Simulation summary

formula  symmetry  method  result
Rb5ZnGeBr3  C2/c, #15  r²SCAN  density ρ 3.35 g/cm3; energy above the lowest-energy combination of other phases 57 meV/atom; cohesive energy per atom 2.52 eV/atom
Cr2W2O9  P21/c, #14  r²SCAN  density ρ 6.92 g/cm3; cohesive energy per atom 5.94 eV/atom
AgAuIn3AsTe4  C2  r²SCAN+rVV10  density ρ 6.35 g/cm3; cohesive energy per atom 3.10 eV/atom
Pd2Te  P-62m, #189  r²SCAN  density ρ 10.20 g/cm3; energy above the lowest-energy combination of other phases 126 meV/atom; cohesive energy per atom 3.71 eV/atom; density of states at the Fermi level 0.48 per eV per atom
MgAlPO  Imm2, #44  r²SCAN+rVV10  density ρ 2.64 g/cm3; energy above the lowest-energy combination of other phases 132 meV/atom; cohesive energy per atom 4.74 eV/atom
Bi2Cu2Se5  R-3m, #166  r²SCAN+rVV10  density ρ 6.99 g/cm3; energy above the lowest-energy combination of other phases 23 meV/atom; cohesive energy per atom 3.29 eV/atom; density of states at the Fermi level 0.23 per eV per atom
TaCo4Ge4  P21/m, #11  r²SCAN  density ρ 9.77 g/cm3; energy above the lowest-energy combination of other phases 100 meV/atom; cohesive energy per atom 4.84 eV/atom; density of states at the Fermi level 0.40 per eV per atom
SrMoC  P4/nmm, #129  r²SCAN  density ρ 4.14 g/cm3; energy above the lowest-energy combination of other phases 247 meV/atom; cohesive energy per atom 4.88 eV/atom
CrFeGe  P-62m, #189  r²SCAN  density ρ 7.27 g/cm3; energy above the lowest-energy combination of other phases 74 meV/atom; cohesive energy per atom 3.98 eV/atom; density of states at the Fermi level 0.56 per eV per atom
Si3BN5  P3, #143  r²SCAN  density ρ 3.01 g/cm3; energy above the lowest-energy combination of other phases 64 meV/atom; cohesive energy per atom 6.14 eV/atom
GeMo2N4  R3m, #160  r²SCAN  density ρ 6.94 g/cm3; energy above the lowest-energy combination of other phases 136 meV/atom; cohesive energy per atom 5.19 eV/atom
YMgCu4  Cmmm, #65  r²SCAN  density ρ 6.40 g/cm3; energy above the lowest-energy combination of other phases 62 meV/atom; cohesive energy per atom 3.73 eV/atom; density of states at the Fermi level 0.56 per eV per atom